crystal  space group  case  theory  remark  mean outward shift of the defect site's first shell of neighbours [Å]  largest shift of a host atom [Å]
MoSi2-type Hf2Cu  I4/mmm  neutral Hf-on-Cu antisite, under -1% of biaxial strain in the (001) plane, 27-atom cell  PBEsol  -  0.029  0.060
HfNbTi2O8  Pmmm  neutral O vacancy (next to 1 Nb and 2 Ti), 36-atom supercell  r2SCAN  -  -0.091  0.405
CoBi2SnO6  R3  neutral Bi vacancy (site 2 of 2), 30-atom cell  PBEsol  -  0.246  0.746
Sc2InAlN4  Pmm2  neutral In vacancy, 32-atom supercell  r2SCAN  -  0.042  0.079
HfZrN2  P-1  neutral N vacancy (next to 4 Hf and 2 Zr), 32-atom cell  PBE  -  0.041  0.061
Ni2Al5  P63/mmc  neutral antisite Al on the Ni sublattice (12-fold site), 28-atom supercell  r2SCAN  -  0.046  0.243
ordered Al0.75In0.25N  Pm-3m  neutral Al vacancy, 32-atom supercell  LDA  -  0.181  0.197
silicon carbide  I-4m2  neutral C vacancy, 32-atom supercell at +1% (001) epitaxial strain  PBE  -  -0.012  0.084
ordered SnS1.5Se0.5  P3m1  neutral S vacancy (site 5 of 6), 36-atom supercell  PBE+D3(BJ)  -  0.037  0.653
α-silicon nitride  -  neutral Si vacancy (site 2 of 2), 28-atom supercell  PBEsol  -  0.114  0.280
CoCuSn2  P-3m1  neutral Co vacancy, 36-atom cell  PBEsol  -  -0.011  0.047
ordered In0.5Al0.5N  R-3m  neutral In vacancy, 28-atom supercell  PBEsol  -  0.116  0.117
magnesium indium selenide  R-3m  neutral antisite Mg on the In sublattice, 28-atom supercell  rev-vdW-DF2  -  -0.045  0.073
InGa2Al3P6  P31m  neutral Al vacancy, 36-atom supercell  PBE  -  -0.047  0.184
IGZO  R3m  neutral antisite Zn on the Ga sublattice, 28-atom supercell  PBE  -  0.067  0.104
Pb2SeTe  R-3m  neutral Te-on-Se antisite, 32-atom cell  PBE  -  0.091  0.101
YSc2Al3N6  C2/m  neutral N vacancy (site 2 of 2), 36-atom cell  PBEsol  -  0.059  0.148
TaWAs4  Cm  neutral antisite As on the W sublattice, 36-atom supercell  PBE  -  0.085  0.184
C15 HfZn2  Fd-3m  neutral Zn vacancy, 24-atom supercell  PBE  -  -0.083  0.088
zinc thioaluminate  Fd-3m  neutral Zn vacancy, 28-atom supercell  r2SCAN  -  0.031  0.033
rock-salt magnesium oxide  -  neutral O vacancy, 32-atom supercell  r2SCAN  -  0.012  0.012
SnSiGe2  R3m  neutral Ge vacancy (next to 1 Si and 3 Sn), 28-atom cell  PBE  -  -0.426  0.510
Ba2TiMnO6  Fm-3m  neutral Ba vacancy, 30-atom supercell  PBEsol  not the ground state  0.024  0.208
ordered In0.5Al0.5Sb  P-4m2  neutral In vacancy, 32-atom supercell  PBEsol  -  -0.410  0.470
CdHgSSe  Pmm2  neutral antisite S on the Hg sublattice, 32-atom supercell  PBEsol  -  -0.107  0.631
ordered W0.25Mo0.75S2  Pmm2  neutral S vacancy (site 1 of 4), 24-atom supercell  r2SCAN+D3(BJ)  -  -0.035  0.046
germanium dioxide  I41/amd  neutral O vacancy, 30-atom supercell  PBE  -  0.044  0.195
titanium monosilicide  Cmmm  neutral antisite Si on the Ti sublattice, 32-atom supercell  PBE  -  -0.012  0.206
chromium(II,III) fluoride  C2/c  neutral Cr vacancy (6-fold site), 28-atom supercell  r2SCAN  -  0.276  0.922
InGaBAs3  P3m1  neutral In vacancy, 24-atom cell  PBEsol  -  -0.434  0.545
CaPbSn2  P2/m  neutral Sn vacancy (site 3 of 4), 24-atom supercell  PBE  -  -0.035  0.120
HfZr2TiO8  I-42m  neutral Zr vacancy, 24-atom cell  PBEsol  -  0.424  1.252